## Pd14CuBi [Amm2], neutral Cu-on-Pd antisite (site 1 of 7), 32-atom cell, from the pure elements
DFT-PBEsol results
E_f: -0.2 eV

## tetragonal Na2KCsTe2 [P4mm, tetragonal], neutral V(K), supercell size: 24 atoms, reference: pure elements
DFT-PBEsol results
E_f: 2.6 eV